First-principles data

crystal, case, method, remark, IR intensity per cell with the field normal to the surface [km/mol]
clean (2 × 1) Si(001) surface, "band of the P-H stretch of PH2 bonded to Ge (one mode per cell) at the reacting site after the step PH3(g) → PH2* + H* (at the two atoms of one dimer (bare Ge and bare Ge)), cell covering 2.4 square nanometres", rev-vdW-DF2, not checked against measurements; the product may have lower forms, 0.0